DFT results

compound; symmetry; case; functional; remark; result
Dy2O3; Ia-3, No. 206; Cl atom occupying an O lattice site; DD-RSH-CAM; "a lower state may be missing; this method missed its lab check on levels"; emission width at 300 K (hole capture at charge 0) 0.65 eV
amorphous InGaZnO4 quenched at 270 K/ps; -; "O atom (bonded to 2 In and 1 Zn; 3.01 Å from the defect) at an O vacancy holding one H (charge -1; as H on metal; the missing O was bonded to 2 In and 1 Ga; nearest metals Ga at 1.6 Å, In at 2.1 Å, In at 2.7 Å, Ga at 3.5 Å and Ga at 3.6 Å)"; LAK on r2SCAN geometries; "such values missed their lab check; a learned potential made the glass; it may ionize in a larger cell; metals trap two of the electrons, and in HSE06 such forms are almost never as stable as charge +1"; quadrupole coupling C_Q of ¹⁷O 5.17 MHz
fluorite CeO2; -; B atom occupying a Ce lattice site, with the pure elements as reservoirs; HSE; "a hybrid suits this metal reservoir poorly; not checked against measurements"; "formation energy with Fermi level in mid gap 7.64 eV; most stable charge with Fermi level in mid gap -1 e; formation energy with Fermi level at valence band top (charge +3) 2.87 eV; formation energy with Fermi level at valence band top (charge -1) 9.46 eV"
H-adatom-decorated Hf_W in isolated 1L 2H-WS2; -; -; rev-vdW-DF2; "the same atoms are lower as another defect; such values missed their lab check"; "transition level above valence band (0/-1) 0.63 eV; transition level below conduction band (0/-1) 1.24 eV; transition level relative to the vacuum level (0/-1) -5.30 eV"
O2 adsorbed on Ge(100)-(2×1), with one H on each dimer atom; -; coverage 0.78 per nm², reacted: 2 of its O on 1 Ge, inserted into a surface bond, and in the surface 1 Ge-Ge bond opened; ωB97M-V//r2SCAN+rVV10; "not checked against measurements; other products may be lower"; reactive adsorption energy from the gas (negative if exothermic) -1.46 eV
Ta; Im-3m, No. 229; under a constant hydrostatic tension of 2 GPa, in tension along [111], other stresses relaxed, stress and strain counted from the hydrostatic state; r²SCAN; "the structure may change to another form before the highest stress; past the first instability in r2SCAN"; "true tensile stress (at 35% tensile strain) 28.9 GPa; true tensile stress (at 37.5% tensile strain) 29.1 GPa; true tensile stress (at 40% tensile strain) 28.8 GPa; true tensile stress (at 42.5% tensile strain) 27.4 GPa"
Si(111) terminated with 1 ML H (one per top Si atom) and loaded with 3.5 HCl/nm²; -; 1.15 nm² cell; r2SCAN+rVV10; "a rebuilt layer, which a real surface needn't reach; from a provisional projection"; "mean H-Si ICOHP (added H bonded to 1 Si) -6.06 eV; mean H-Si bond order ICOBI (added H bonded to 1 Si) 0.94"
w-AlN:Sc with Sc at 33.3% of cation sites, filling adjacent (0001) cation layers successively; -; stress-free, Al32Sc16N48 cell, lowest unconstrained path found for polarization reversal in 48 formula units; GGA-PBEsol; not checked against measurements; switching barrier 58.9 meV per formula unit
Sr4Ti3O10 (Ruddlesden-Popper); -; (001) film clamped to the lattice of SrMoO3, space group Aea2; DFT-LDA; not checked against measurements; theoretical band gap 2.00 eV
amorphous oxide with a metal composition of In:Ga:Zn = 2:3:1; -; "O atom (bonded to 1 In and 2 Ga; 3.36 Å from the defect) at interstitial H (charge -1; as a hydroxyl; nearest metals Ga at 2.5 Å, In at 2.5 Å, Ga at 2.6 Å, Ga at 3.0 Å and Ga at 3.0 Å)"; r²SCAN; "such values missed their lab check; a learned potential made the glass; it may ionize in a larger cell; metals trap two of the electrons, and in HSE06 such forms are almost never as stable as charge +1"; "quadrupole coupling C_Q of ¹⁷O 5.80 MHz; field-gradient asymmetry η 0.31"
the reaction SiN(C(CH3)(NCH(CH3)2))(CH(CH3)2)* → iPr-amd* + Si* on Cu(111); -; iPr-amd: N,N'-diisopropylacetamidinate; rev-vdW-DF2; not checked against measurements; reaction energy (each species adsorbed separately) 0.70 eV
gas-phase dissociation GeCl3(NHMe) → GeCl2(NHMe) + Cl; -; -; B2GP-PLYP-D3(BJ)//ωB97X-D3(BJ); not checked against measurements; bond dissociation energy at 0 K 3.81 eV
CO elimination from gaseous Co(CO)2⁺ yielding Co(CO)⁺; -; -; ωB97M-V//ωB97X-D3(BJ); "not checked against measurements; unsure, as CCSD(T) disagrees"; dissociation energy at 0 K 1.56 eV
gas-phase dissociation SiMe2F2 → SiMe2F + F; -; -; B2GP-PLYP-D3(BJ)//ωB97X-D3(BJ); not checked against measurements; bond dissociation energy at 0 K 6.96 eV
amorphous In-Ga oxide (In:Ga = 3:1); -; In atom (bonded to 5 O at 2.09 to 2.27 Å), defect-free, quenched sample 1; r²SCAN; "such values missed their lab check, which had only other elements; a learned potential made the glass"; "quadrupole coupling C_Q of ¹¹⁵In -179 MHz; field-gradient asymmetry η 0.88"
gaseous ZrF2(OH)2; -; name: difluorodihydroxozirconium; ωB97X-D3(BJ); -; "Hirshfeld charge on the Zr atom 0.96 e; Hirshfeld charge on each F atom -0.29 e; Hirshfeld charge on each hydroxo ligand -0.19 e"